Computed values

Calculations on the neutral point defect Si_{C} (site 5 of 6) in trigonal SnSi₅C₆ [#156] (48-site supercell, all Δμ = 0 relative to the elemental phases) with MACE-MPA-0 (machine-learned potential) yield a formation energy of 3.40 eV.

Calculations on the neutral point defect v_{F} in rhombohedral YTeF [#166] (24-site supercell, all Δμ = 0 relative to the elemental phases) with DFT-PBEsol (remark: doubtful) yield a formation energy of 4.71 eV.

Calculations on the neutral point defect v_{Br} in hexagonal KSn₂AsBr₂ [#187] (24-site supercell, all Δμ = 0 relative to the elemental phases) with PET-OMat-S (machine-learned potential) yield a formation energy of 2.12 eV.

Calculations on a neutral Pd vacancy in CaPd2Si2 [I4/mmm] (25-atom cell, from the pure elements) with TPSS (remark: doubtful: it includes the strain energy of another functional's geometry) yield a formation energy of 2.03 eV.

Calculations on a neutral Mg-on-In antisite (next to 10 In and 2 Mg) in MgIn5 [P-62m] (36-atom cell, In-rich) with PET-OMAD-S (machine-learned potential) yield a formation energy of -0.07 eV.

With PBE+D3(BJ), we obtain for a neutral W interstitial in WSe2 [P63/mmc] (under -3% of biaxial strain in the (0001) plane, 24-atom cell, Se-rich) a formation energy of 6.23 eV.

Calculations on the neutral point defect Cu_{Sb} in orthorhombic Mg₆CuSb (magnesium copper antimonide) [#38] (32-site supercell, all Δμ = 0 relative to the elemental phases) with DFT (LDA) yield a formation energy of 1.04 eV.

With PBE+D3(BJ), we obtain for the neutral point defect v_{S} in trigonal HfSSe [#156] ((0001) biaxial strain ε = +1.5%, 27-atom cell, relative to the pure elements) a formation energy of 4.11 eV.

With PBE+rVV10L, we obtain for the neutral point defect Va_{C} (next to 3 Ga and 1 V) in rhombohedral GaVC₂ (gallium vanadium carbide) [#160] (28-site supercell, all Δμ = 0 relative to the elemental phases) (remark: doubtful: it includes the strain energy of another functional's geometry) a formation energy of 0.38 eV.

With DFT-PBE, we obtain for a neutral Al vacancy (site 5 of 5) in WMoAl10 [P312] (36-atom cell, from the pure elements) (remark: doubtful: it includes the strain energy of another functional's geometry) a formation energy of 2.05 eV.

With DFT-PBEsol, we obtain for the neutral point defect v_{Ni} in rhombohedral Ni-Fe compound NiFe [#166] (32-atom simulation cell, Fe-rich chemical potentials) a formation energy of 2.16 eV.

Calculations on the neutral point defect v_{As} (site 1 of 3) in trigonal ordered GaSb₀.₅As₀.₅ [#156] (36-site supercell, all Δμ = 0 relative to the elemental phases) with MACE-MPA-0 (machine-learned potential) yield a formation energy of 2.55 eV.